Calculated properties

Task: estimate the scalar-relativistic PBE0 result for a single gas-phase pair of neutral Cl and Fe atoms (head-on approach along the lowest potential curve found, at the stated c.m. energy) (remark: not checked against measurements).
Answer: distance of closest approach at 1 eV 1.574 Å, distance of closest approach at 3 eV 1.506 Å, distance of closest approach at 10 eV 1.358 Å, distance of closest approach at 30 eV 1.153 Å, distance of closest approach at 100 eV 0.891 Å and distance of closest approach at 300 eV 0.690 Å

Q: What does scalar-relativistic ωB97M-V give for a single gas-phase pair of neutral Cl and Sn atoms (head-on approach along the lowest potential curve found, at the stated c.m. energy) (remark: not checked against measurements)?
A: The distance of closest approach at 1000 eV is 0.582 Å and the distance of closest approach at 3000 eV is 0.3928 Å.